At the transition-state theory on PBE0-D3(BJ) level, the gas-phase reaction MoI4 + NH3 → MoI3(NH2) + HI (remark: not checked against measurements; the saddle lies below the separated products; the barrier from the reactants' complex may be much higher) shows a log10 k_eff (s⁻¹) per molecule at 100 Pa co-reactant pressure and 200 °C of -3.5, a log10 k_eff (s⁻¹) per molecule at 100 Pa co-reactant pressure and 300 °C of -2.3 and a log10 k_eff (s⁻¹) per molecule at 100 Pa co-reactant pressure and 400 °C of -1.4.

At the PBE0-D3(BJ)/SMD//B3LYP-D4 level, Ti–N bond scission by HF(aq) in the Ti(OH)3-NH2 cluster model of an oxidized Ti nitride surface (with 3 extra explicit water molecules and 1 M etchant, route where the new group first attaches to the metal) (remark: this method missed its lab check; the change with temperature is unreliable; the metal has fewer neighbors than in many solids, so may react far more easily than its film; the metal may hold too few waters; ωB97M-V's barriers on metals are below measured ones) shows a log10 of the Eyring rate constant per bond (s⁻¹) at 80 °C and 1 M etchant of 8.7.

At the r2SCAN with HSE06 band edges level, a Ge substitutional on In in ZnInGaO4 (indium gallium zinc oxide) (space group R3m) (remark: this method missed its lab check) shows a most positive thermodynamically stable charge state of 1 e and a lowest charge state that is stable of 0.00 e.

According to CCSD(T)//PBE0-D3(BJ), the gas-phase reaction In(OtBu) → In + OtBu (remark: not checked against measurements; spin-orbit coupling is treated only roughly) has a BDE at 298 K of 347.0 kJ/mol.

At the r2SCAN meta-GGA level, a •N≡Al3 center near the interface of Al2O3 on Al0.25Ga0.75N(0001) (at a depth of 1.3 Å in Al0.25Ga0.75N, measured from interface 2 between its N face (000-1) and Al2O3) (remark: one site in one model; shallow levels aren't counted) shows a lowest-energy charge state with the Fermi level at the Al0.25Ga0.75N valence band edge of 1 e and a lowest-energy charge state with the Fermi level at the Al0.25Ga0.75N CBM of -1 e.

At the HSE06 on r2SCAN+rVV10 geometries level, germanium-doped Hf0.5Zr0.5O2 in the polar Pca2_1 phase, Ge on 6.25% of cation sites ((001) film biaxially strained by -3%, one Hf15Zr15Ge2O64 SQS, P reversal in 32 f.u., lowest path found, path unconstrained) shows a calculated VBM–CBM gap (at the transition state) of 5.6 eV.

According to r2SCAN+rVV10, the removal of one surface atom as InCl3(g) on hydroxyl-covered (111) facet of bixbyite-structured In2O3 carrying 3.4 bridged OH groups per square nanometer, after taking up 2.3 HCl per square nanometer (1.78 nm² slab cell) (remark: not checked against measurements; a rebuilt layer, which a real surface needn't reach; an upper bound) has an energy cost of removal at the easiest site found, with any ligands abstracted from the surface of 6.38 eV.

According to scalar-relativistic PBE0, an isolated pair of neutral Si and Xe atoms (lowest electronic state found, relative to the separate atoms) (remark: not checked against measurements) has an interatomic potential energy U(r) at r = 0.25 Å of 7982.3 eV, an interatomic potential energy U(r) at r = 0.3 Å of 5328.0 eV, an interatomic potential energy U(r) at r = 0.35 Å of 3666.0 eV, an interatomic potential energy U(r) at r = 0.4 Å of 2579.8 eV, an interatomic potential energy U(r) at r = 0.45 Å of 1872.1 eV and an interatomic potential energy U(r) at r = 0.5 Å of 1399.8 eV.

According to LAK on r2SCAN geometries, an O atom (bonded to 1 In and 2 Ga; 2.67 Å from the defect) at an O vacancy holding one H (charge +1; as H on metal; the missing O was bonded to 1 In and 2 Ga; nearest metals Ga at 1.7 Å, In at 2.0 Å, Ga at 2.8 Å, Ga at 2.9 Å and Ga at 3.3 Å) in amorphous In-Ga-Zn oxide (In:Ga:Zn = 2:3:1) (remark: such values missed their lab check; a learned potential made the glass; the sign means little, as η is near 1) has a ¹⁷O QCC (C_Q) of 4.22 MHz.

At the r2SCAN+rVV10//rev-vdW-DF2 level, MoOBr3 on the Mo/Si-terminated (110) surface of tetragonal MoSi2 (remark: the same calculation in rev-vdW-DF2 missed its lab check on binding energies) shows an adsorption free energy in the harmonic approximation at 200 °C and 10 Pa of -3.48 eV, an adsorption free energy in the harmonic approximation at 300 °C and 10 Pa of -3.17 eV and an adsorption free energy in the harmonic approximation at 400 °C and 10 Pa of -2.86 eV.

According to optB88-vdW//rev-vdW-DF2, I atom transfer from adsorbed SiI3N(CH3)2 to the Si-terminated TaSi2(10-12) surface, leaving SiI2N(CH3)2* (remark: the same calculation in rev-vdW-DF2 missed its lab check) has a transition-state energy relative to the adsorbed reactant of 0.14 eV and an apparent activation energy relative to the gas-phase reactant of -0.86 eV.

At the ωB97M-V//ωB97X-D3(BJ) level, the gas-phase abstraction BCl3 + SiH3 → BCl2 + SiH3Cl (remark: this method missed its lab check on activation energies) shows an enthalpy of activation at 298 K (doublet pathway, from separated reactants) of 48.2 kJ/mol.